First-principles data

Crystal	Symmetry	System	Functional	Remark	Result
S1 Te1 W1	R3m	two-dimensional (2D) nanosheet, 4 layers thick	PBE+D3(BJ)	doubtful	electron work function 5.71 eV
C1 Ge3 Si2	P3m1	neutral germanium-site vacancy (next to 3 Ge and 1 Si), 24-atom simulation cell	r²SCAN	doubtful	near-Fermi-level density of states (DOS, window half-width ≈ 0.4 eV) 0.209 states/eV per atom
orthorhombic ZnSiN₂	-	(100) surface plane, 7.9 Å thick film	PET-OMat-S (machine-learned potential)	-	surface energy per unit area 1.81 J/m^2
PtTe2	P-3m1	(10-10) surface, 3.5 Å film	WC	-	electron affinity χ 4.45 eV
hexagonal NiTe	-	(11-20) surface plane, 4.0 Å thick film	GGA-PBEsol	-	average nearest-neighbour interatomic distance 2.488 Å; vertical distance between the film's topmost and bottommost nuclei 2.493 Å; minimum distance between any two atoms 2.488 Å
O4 Si1 Ti1	Cmmm	-	GGA-PBE	doubtful	average high-frequency dielectric constant 5.617
Ni3 Pd2	C2/m	(001) surface plane, 16.4 Å thick film	GGA-PBE	-	net magnetic moment μ 0.57 μB per atom
HfSn4S10	C2/m	-	DFT-LDA	doubtful	electron effective mass m* 0.65 mₑ